Computed values

Within rev-vdW-DF2, (CH3)2NNH2(a) → CH3N(CH2)NH2(a) + H(a) on Rh(111) precovered with 1.3 hexafluoroacetylacetonato ligands/nm² (1.57 nm² cell, hfac: hexafluoroacetylacetonate) (remark: this method missed its lab check on clean surfaces' barriers) is found to have an activation barrier from the adsorbed reactant of 0.68 eV.

Within rev-vdW-DF2, atomic H adsorbed on Ru(10-15) precovered with 8.9 CO per nm² (1.35 nm² cell) (remark: this method missed its lab check on clean surfaces; the search may have missed a lower arrangement of the layer) is found to have a formation energy (against H2(g)) of -0.38 eV and a change in adsorption energy from the clean surface (positive if weaker) of 0.26 eV.